First-principles data

chalcopyrite copper aluminum selenide, -1.5% biaxial strain in the (100) plane by MS-B86bl → hole mass (harmonic mean over directions) 0.447 m_e, energy relative to the unstrained cell 3.175 meV/atom, mean in-plane stress, positive in tension -1.378 GPa
pyrite-type plumbic oxide, +1% uniaxial strain along [111] by DFT (r2SCAN) → energy relative to the unstrained cell 0.674 meV/atom, uniaxial stress, positive in tension 1.901 GPa
IrGe (Pnma), +1.8% shear strain between [100] and [001] by SCAN → density of states within about 0.2 eV of the Fermi level 0.509 states/eV per atom
TiIrGa (P63/mmc) by MACE-MPA-0 (machine-learned potential) → lowest optical phonon at the zone centre (negative if imaginary) -70.82 cm⁻¹
Mn2Fe5Pt (P4mm) by PET-OMat-S (machine-learned potential) → volume 12.2 Å³ per atom
RbCuAg2Se2 (C2/m) by r2SCAN+D3(BJ)-ATM (remark: without LO-TO splitting) → highest zone-center phonon 318 cm⁻¹
Ti2Ru6C (Fm-3m) by mBEEF → reflectance at 589 nm 59.96 %, refractive index at 589 nm 6.017, extinction coefficient at 589 nm 3.297, refractive index at 193 nm 1.380, extinction coefficient at 193 nm 2.449
C26H28N4O2 (P21/c), at 1 GPa by rVV10 → lowest optical phonon at the zone centre (negative if imaginary) 29.95 cm⁻¹
MgZnSn2As4 (Fmm2) by DFT-PBEsol → energy relative to the I-4 order 7.262 meV/atom
LaBiAl2O6 (P-3m1) by DFT (r2SCAN) → density 6.274 g/cm³, mean distance to the nearest neighbour 1.961 Å, lattice constant a 3.620 Å, lattice constant c 11.61 Å, mean distance from the Bi site to its 6 nearest neighbours 2.368 Å
PtAg3 (Pm-3m), +1.2% shear strain between [001] and [110] by EAM (force field) → energy relative to the unstrained cell 0.460 meV/atom, shear stress 0.771 GPa
Mn8Sn (I4/mmm), -1% uniaxial strain along [001] by DFT (r2SCAN) → volume 11.5 Å³ per atom
HfNbCSb (P-3m1) by DFT (r2SCAN) → density of states within about 0.2 eV of the Fermi level 0.390 states/eV per atom
V4O9 (Pnma), +1.5% uniaxial strain along [010] by DFT (r2SCAN) → spin polarisation near the Fermi level 94.07 %, largest spin moment on one atom 0.989 μB, energy relative to the unstrained cell 2.231 meV/atom, uniaxial stress, positive in tension 4.173 GPa
Ba2TeSe2 (I4/mmm) by DFT-PBEsol → theoretical smallest direct gap 1.398 eV
C14H8O2 (P21/c), at 0.5 GPa by HSE06+D3 → theoretical smallest direct gap 3.455 eV
La4Al3In (C2/m) by hybrid DFT (HSE06) → elastic Debye temperature 274.0 K
ZrAl3-type Pd3In by DFT (r2SCAN) → volume 16.1 Å³ per atom
Mo3Rh (Pm-3n) by DFT (r2SCAN) → density of states within about 0.2 eV of the Fermi level 1.226 states/eV per atom
Sn3PtS8 (P-3m1) by vdW-DF2 → electron effective mass 0.59 electron masses
WCo4Rh4 (Cm), +2% biaxial strain in the (100) plane by SevenNet-0 (machine-learned potential) → volume 13.1 Å³ per atom
PbSnTeSe (Pmm2), -1% uniaxial strain along [100] by hybrid DFT (HSE06) → theoretical smallest direct gap 0.266 eV, energy relative to the unstrained cell 0.495 meV/atom, uniaxial stress, positive in tension -0.495 GPa
Y3ScPt4Ag4 (Cm) by DFT (r2SCAN) → volume 19.8 Å³ per atom
La4AsP2Se (P2/m) by hybrid DFT (HSE06) → bulk modulus 76 GPa
CrNi2Rh (P4/mmm) by PET-OMat-S (machine-learned potential) → volume 12.0 Å³ per atom
C4H6N2S2Sn (Pmmn), at 4 GPa by revM11 → theoretical smallest direct gap 10.19 eV
Fe2NiSn (P4/mmm) by PBEsol+DMFT → largest lasting moment of a d shell in the paramagnet 2.126 μB, largest instantaneous moment of a d shell 2.493 μB
La2RhIn4Si2 (I4/mmm) by MACE-MPA-0 (machine-learned potential) → lowest optical phonon at the zone centre (negative if imaginary) 57.94 cm⁻¹
Co2FeSi (P4/mmm) by BEEF-vdW → volume 11.0 Å³ per atom
MnCu2Zn (P4/mmm), -1.5% biaxial strain in the (001) plane, other dimensions held by DFT (r2SCAN) → magnetic moment 0.00 μB per atom
La4PtZn2Pd (Pmm2) by hybrid DFT (HSE06) → density of states within about 0.2 eV of the Fermi level 0.796 states/eV per atom
Al5InP2As4 (P3m1), +1% uniaxial strain along [1-100] by evGW@r2SCAN → theoretical smallest direct gap 2.134 eV